LAK predicts that monoclinic Nb2Se (C2/m) (relaxed using the r2SCAN functional, b the shortest axis and a the longest) has a Fermi velocity averaged over the Fermi surface of 3.13 ×10⁵ m/s.
r2SCAN with spin–orbit coupling predicts that Ti6Ge5 (Ibam) (r2SCAN structure, axes c < a < b) has a Fermi velocity averaged over the Fermi surface of 1.85 ×10⁵ m/s.
r2SCAN with spin–orbit coupling predicts that orthorhombic BaAl2Si2 (Cmcm) (DFT-r2SCAN optimised structure, a0 < c0 < b0) has a Fermi velocity averaged over the Fermi surface of 5.77 ×10⁵ m/s.
r2SCAN with spin–orbit coupling gives hexagonal YRh5 (P6/mmm) (structure optimized with r2SCAN) a Fermi velocity averaged over the Fermi surface of 4.02 ×10⁵ m/s.
LAK predicts that Pd3Si (Pnma) (r2SCAN structure, axes c < a < b) has a Fermi velocity averaged over the Fermi surface of 4.75 ×10⁵ m/s.
r2SCAN with spin–orbit coupling gives β′-AgZn (Pm-3m) (r2SCAN structure) a Fermi velocity averaged over the Fermi surface of 15.5 ×10⁵ m/s.
HSE06 hybrid DFT predicts that cubic Y4RuCd (F-43m) (structure optimized with r2SCAN) has a Fermi velocity averaged over the Fermi surface of 1.50 ×10⁵ m/s.
LAK predicts that tetragonal YCoGa5 (P4/mmm) (structure optimized with r2SCAN) has a Fermi velocity averaged over the Fermi surface of 7.83 ×10⁵ m/s.
HSE06 hybrid DFT predicts that C40 NbSi2 (P6222) (r2SCAN structure) has a Fermi velocity averaged over the Fermi surface of 5.70 ×10⁵ m/s.
r2SCAN meta-GGA gives tetragonal La2BiN (P4/nmm) (structure optimized with r2SCAN) (remark: without dispersion, so weakly bound layers or chains may lie too far apart; its Fermi surface is small, so slight doping could change this greatly; it has a gap, or nearly one, in some functional, so may be no metal) a Fermi velocity averaged over the Fermi surface of 2.58 ×10⁵ m/s.
LAK predicts that D022-TiGa3 (I4/mmm) (r2SCAN structure) has a Fermi velocity averaged over the Fermi surface of 7.04 ×10⁵ m/s.
r2SCAN meta-GGA gives C14 MoBe2 (structure optimized with r2SCAN) a Fermi velocity averaged over the Fermi surface of 4.55 ×10⁵ m/s.
r2SCAN with spin–orbit coupling predicts that hexagonal YCuPb (P63mc) (structure optimized with r2SCAN) has a Fermi velocity averaged over the Fermi surface of 5.23 ×10⁵ m/s.
r2SCAN with spin–orbit coupling gives body-centered tetragonal In (structure optimized with r2SCAN) a Fermi velocity averaged over the Fermi surface of 17.0 ×10⁵ m/s.
HSE06 hybrid DFT gives tetragonal HfCuSi2 (P4/nmm) (structure optimized with r2SCAN) a Fermi velocity averaged over the Fermi surface of 7.37 ×10⁵ m/s.
LAK predicts that C15 LaRh2 (structure optimized with r2SCAN) has a Fermi velocity averaged over the Fermi surface of 4.97 ×10⁵ m/s.
r2SCAN meta-GGA predicts that hexagonal YRh3Si2 (P6/mmm) (structure optimized with r2SCAN) has a Fermi velocity averaged over the Fermi surface of 8.56 ×10⁵ m/s.
r2SCAN with spin–orbit coupling gives rhombohedral NaMo6Se8 (R-3) (structure optimized with r2SCAN) a Fermi velocity averaged over the Fermi surface of 1.63 ×10⁵ m/s.
HSE06 hybrid DFT predicts that Heusler Ni2CuSb (structure optimized with r2SCAN) (remark: the lattice has imaginary phonons at 295 K in one or more functionals) has a Fermi velocity averaged over the Fermi surface of 9.54 ×10⁵ m/s.
LAK predicts that orthorhombic HfMoGe (Pnma) (r2SCAN-relaxed structure, b < a < c) has a Fermi velocity averaged over the Fermi surface of 4.53 ×10⁵ m/s.
GGA-PBEsol gives cubic Lu3Ni6Si2 (Im-3m) (structure optimized with r2SCAN) a Fermi velocity averaged over the Fermi surface of 2.36 ×10⁵ m/s.
HSE06 hybrid DFT predicts that YCd3 (Fm-3m) (r2SCAN structure) has a Fermi velocity averaged over the Fermi surface of 10.1 ×10⁵ m/s.
r2SCAN meta-GGA gives WC-type TaN (structure optimized with r2SCAN) (remark: its Fermi surface is small, so slight doping could change this greatly) a Fermi velocity averaged over the Fermi surface of 4.46 ×10⁵ m/s.
r2SCAN with spin–orbit coupling gives L12 HfIr3 (structure optimized with r2SCAN) a Fermi velocity averaged over the Fermi surface of 5.38 ×10⁵ m/s.
r2SCAN with spin–orbit coupling predicts that η-AuSn4 (Ccce) (relaxed using the r2SCAN functional, c the shortest axis and b the longest) has a Fermi velocity averaged over the Fermi surface of 8.46 ×10⁵ m/s.
r2SCAN with spin–orbit coupling predicts that HfNi3 (R-3m) (r2SCAN structure) has a Fermi velocity averaged over the Fermi surface of 3.95 ×10⁵ m/s.
LAK predicts that tetragonal HfCuGe2 (P4/nmm) (structure optimized with r2SCAN) has a Fermi velocity averaged over the Fermi surface of 6.82 ×10⁵ m/s.
r2SCAN with spin–orbit coupling gives hexagonal Zr5Sb4 (P63/mcm) (structure optimized with r2SCAN) a Fermi velocity averaged over the Fermi surface of 3.69 ×10⁵ m/s.
LAK gives tetragonal ZrTiAs (I4/mmm) (structure optimized with r2SCAN) a Fermi velocity averaged over the Fermi surface of 4.58 ×10⁵ m/s.
r2SCAN with spin–orbit coupling predicts that orthorhombic La2Ru3Ge5 (Ibam) (relaxed using the r2SCAN functional, c the shortest axis and b the longest) has a Fermi velocity averaged over the Fermi surface of 3.40 ×10⁵ m/s.
LAK predicts that Li2BaSi (Pmmn) (r2SCAN structure, axes a < c < b) (remark: its Fermi surface is small, so slight doping could change this greatly) has a Fermi velocity averaged over the Fermi surface of 2.13 ×10⁵ m/s.
LAK predicts that orthorhombic CaAuAl (Pnma) (r2SCAN-relaxed structure, b < a < c) has a Fermi velocity averaged over the Fermi surface of 6.90 ×10⁵ m/s.